Computed values

| compound | space group | system | experiment | method | result |
|---|---|---|---|---|---|
| α-WO3 | No. 130 | uniaxial [001] strain of +1.5%, laterally clamped | unstrained WO3 (P21/c): smallest direct gap = 3.5 eV (direct optical gap, photoelectrochemical) | DFT-PBEsol | calculated minimum direct energy gap 0.971 eV |
| Cs6H2ClF3 | Cm | - | - | r2SCAN+D3(BJ) | calculated minimum direct energy gap 3.727 eV |
| Al2SeSCl2 | No. 6 | under uniaxial strain of -1.2% in the [010] direction | - | r2SCAN+D3(BJ) | calculated minimum direct energy gap 4.223 eV |
| BaSiO3 | No. 166 | biaxially strained by +1.5% in the (0001) plane | - | HSE03 | calculated minimum direct energy gap 4.977 eV |
| antifluorite Rb2O | Fm-3m | - | - | DFT-HSE06 | calculated minimum direct energy gap 3.296 eV |
| MgZnHg4Te6 | No. 8 | - | - | DFT-HSE06 | calculated minimum direct energy gap 0.740 eV |
| BeCd3S4 | I-42m | - | - | AM05 | calculated minimum direct energy gap 1.717 eV |
| thiourea (CH4N2S) | No. 62 | external pressure of 4.5 GPa | - | PBEsol+D3(BJ) | calculated minimum direct energy gap 2.984 eV |
| K2LiAg3V2O8 | P-4 | +2% biaxial strain in the (001) plane, other dimensions held | - | DFT-HSE06 | calculated minimum direct energy gap 3.136 eV |
| C2N2O6S2 | No. 15 | external pressure of 6 GPa | - | optB88-vdW | calculated minimum direct energy gap 3.396 eV |
| Cu4Cd2SnSiS2Se6 | Cm | +2% uniaxial strain along [001] | - | DFT-HSE06 | calculated minimum direct energy gap 1.183 eV; total energy per atom referenced to zero strain 1.841 meV atom⁻¹; uniaxial stress (tension positive) 1.346 GPa |
| NaAgTlPO4 | No. 82 | constrained to the KNaTlPO4 lattice | - | HLE17 | calculated minimum direct energy gap 3.764 eV |
| SrZnOTe | P63mc | - | - | DD-r2SCANH | calculated minimum direct energy gap 3.434 eV |
| YAuTe2 | No. 164 | constrained to the YAgTe2 lattice | - | DFT-r2SCAN | calculated minimum direct energy gap 0.908 eV |
| In5AlP5As | P3m1 | on the lattice of Ga5AlP5As | - | SCAN | calculated minimum direct energy gap 1.501 eV |
| Ga2O3 | No. 62 | - | Ga2O3 (β, C2/m): smallest direct gap = 4.9 eV (ARPES) | DFT-HSE06 | calculated minimum direct energy gap 3.565 eV |